Formula  Symmetry  System  Method  Remark  A_iso(¹³⁹La) [MHz]  b(¹³⁹La) (A∥ = a_iso + 2b) [MHz]
hexagonal La2O3  P-3m1  Mn on La's site, charge -1, spin 5/2, about C3v symmetry, nucleus: La with 7 O at 2.35 to 2.81 Å, 5.52 Å from the atom with the most spin  r²SCAN on HSE06 geometries  hardly checked against measurements for such a metal; the isotropic part lacks core polarization  0.76  0.21